Calculations on the (10-10) surface of KAgBr2 in P-3m1 (11.0-Å-thick slab) with PW91 yield an EA of 3.16 eV.
With DFT (r2SCAN), we obtain for a sheet of Ga4Te3S (remark: doubtful) an ionization potential (IP) of 5.75 eV.
Calculations on antiperovskite Sc3InN in Pm-3m with SevenNet-l3i5 (machine-learned potential) yield a bulk elastic modulus of 92 GPa.
Calculations on a sheet of WMoS4 in Cm (2 layers) with DFT-LDA (remark: doubtful) yield an ionization potential (IP) of 5.37 eV.
Calculations on ThSc3As4 in Pm-3m with DFT (r2SCAN) yield a density ρ of 6.037 g/cm^3, a mean nearest-neighbour (NN) spacing of 2.840 Å, a lattice parameter a of 5.681 Å, an average bond length from Th to its 6 closest atoms of 2.840 Å and an average bond length from Sc to its 6 closest atoms of 2.840 Å.
With AM05, we obtain for HfTaCrN3 in Imm2 a near-Fermi-level density of states (DOS, window half-width ≈ 0.2 eV) of 0.414 states/eV per atom, a DOS spin polarization near E_F of 1.62 % and a highest spin magnetic moment among all atomic sites of 2.053 μ_B.
With DFT (PBE), we obtain for a neutral Si monovacancy (site 3 of 5) in Sn3Si5 in R3m (calculated in a cell of 32 atoms) an avg. 1NN radial relaxation around the defect (+ outward, − inward) of 0.474 Å and a maximum host-atom displacement of 0.845 Å.
Calculations on a neutral W monovacancy (next to 6 Te) in WSTe in P-6m2 (-1.2% biaxial strain in the (0001) plane, 24-atom supercell) with PBE+D3(BJ) yield an avg. 1NN radial relaxation around the defect (+ outward, − inward) of -0.096 Å and a maximum host-atom displacement of 0.096 Å.
Calculations on N at the O position (next to 1 Mg and 3 Zn) in MgZnO2 in P3m1 (16.7% N-doped, under +2.4% (0001) epitaxial strain) with revTPSS yield a net spin magnetization integrated over the cell of 1 μ_B and a highest spin magnetic moment among all atomic sites of 0.462 μ_B.
Calculations on TaSi2C3 in P3m1 with DFT (PBEsol) yield a lattice parameter a of 3.163 Å and a lattice parameter c of 15.98 Å.
Calculations on V4Co4Sn3Si in P-43m with DFT (PBE) yield an extraordinary minus ordinary refractive index of 0.000.
With DFT-LDA, we obtain for Br at the Te position (site 2 of 2) in mitrofanovite Pt3Te4 in R-3m (substituted fraction x = 1/16) (remark: doubtful: it includes the strain energy of another functional's geometry) a substitutional energy of -0.04 eV.
Calculations on the (110) surface of Ni2ZnGa in P4/mmm (10.1-Å-thick slab) with DFT (PBEsol) yield a calculated VBM–CBM gap of 0.00 eV.
With DFT-LDA, we obtain for a sheet of SbBr3 in R-3 (1 layer) an ionization potential (IP) of 7.21 eV.
Calculations on the (001) surface of AlTaO4 in C2/m (12.3-Å-thick slab) with HSE03 yield an ionization potential (IP) of 7.77 eV.
With DFT (PBEsol), we obtain for In4GaAs2Sb3 in Cm a bulk elastic modulus of 48 GPa.